DFT results

crystal	symmetry	system	theory	remark	result
gallium(III) arsenide (GaAs)	F-43m	Si_Ga at the As core of the 90° Shockley partial dislocation, Burgers vector 1/6⟨112⟩, line along ⟨110⟩, glide plane (111), core structure: glide set, with the double-period reconstruction, one defect per 16.0 Å of line	r2SCAN	not checked against measurements; includes the potential of a charged line, which depends on the cell	transition level above the bulk valence band (+1/-1, at the core) 0.39 eV; transition level above the bulk valence band (-1/-2, at the core) 0.46 eV; transition level above the bulk valence band (-2/-3, at the core) 0.74 eV
silicon carbide (SiC)	P63mc	vacancy on the Si sublattice at a threading edge dislocation (Burgers vector a), 4H stacking, [0001] line with b = 1/3⟨11-20⟩, glide on (1-100), lowest-energy reconstruction found for the core, single defect per 10.1 Å length of dislocation	HSE06 on r2SCAN geometries	not checked against measurements; a neighbour fills the vacancy at the core or in the bulk	transition level above the bulk valence band (-2/-3, in the bulk) 2.72 eV